With r2SCAN+rVV10, we obtain for Rb2FePd2Se4 [Fmmm] a formation energy from the elements of -0.75 eV atom⁻¹. Calculations on Mg3Pd4Au3Sn2 [P-3m1] with r2SCAN meta-GGA yield a formation energy from the elements of -0.56 eV atom⁻¹. With r2SCAN+rVV10, we obtain for ordered K1.5Na0.5S [P42/mcm] a formation energy from the elements of -1.24 eV atom⁻¹. Calculations on C15 NaPt2 [Fd-3m] with r2SCAN meta-GGA yield a formation energy from the elements of -0.44 eV atom⁻¹. Calculations on V12Ga [I4/m] with DFT (PBE) yield a formation energy from the elements of -0.05 eV atom⁻¹. Measurements on Na3BiO4 (P2/c) find a formation enthalpy of -291 kcal/mol, or -1.58 eV/atom (298 K). Calculations on Na3BiO4 [Cmmm] with r2SCAN meta-GGA yield a formation energy from the elements of -1.49 eV atom⁻¹. Calculations on YNp2CN2 [P4/nmm] with r2SCAN meta-GGA yield a formation energy from the elements of -1.23 eV atom⁻¹. Experiment gives RhSi (P213) a formation enthalpy of -122.17 kJ/mol. Calculations on B20 RhSi [P213] with DFT (PBE) yield a formation energy from the elements of -0.79 eV atom⁻¹. With r2SCANh, we obtain for CaLu2HfO6 [P-1] a formation energy from the elements of -3.73 eV atom⁻¹. Calculations on AgNb2Te4 [Pm] with r2SCAN+rVV10 yield a formation energy from the elements of -0.45 eV atom⁻¹. With r2SCAN meta-GGA, we obtain for EuIrGe [Pnma] a formation energy from the elements of -0.72 eV atom⁻¹. With r2SCAN+rVV10, we obtain for Ac2HfSeS4 [Pmc21] a formation energy from the elements of -2.27 eV atom⁻¹. With r2SCAN meta-GGA, we obtain for Ni2CuGa4 [P4/mmm] a formation energy from the elements of -0.23 eV atom⁻¹. With HSEsol, we obtain for MgP4 [P21/c] a formation energy from the elements of -0.38 eV atom⁻¹. Calculations on Pd2HgSb2 [P3m1] (no spin) with r2SCAN+rVV10 yield a formation energy from the elements of -0.28 eV atom⁻¹. With r2SCAN meta-GGA, we obtain for Re2Pt [Pnma] a formation energy from the elements of -0.17 eV atom⁻¹.